Computed values

Task: estimate the transition-state theory on rev-vdW-DF2//r2SCAN+rVV10 (no better than guessing on published processes) result for the initial uptake of isopropoxodimethylaluminium after the inhibitor (dimethylamino)trimethylsilane (100 Pa; a full layer wherever it stays) on bare Cu(111) versus amorphous SiO2 with 4.1 OH per nm² (precursor at 10 Pa) (remark: this method missed its lab check on sticking probabilities; first steps on ideal surfaces, not a film's selectivity; one patch of a glass that a learned potential made; the reference surface relaxed to a lower form; the slab has a lower form; this approach missed its lab check on selectivity; uptake on Cu(111) may be too high; uptake on SiO2 is rough).
Answer: log10 of the uptake rate ratio of Cu(111) to SiO2 at 150 °C 12.2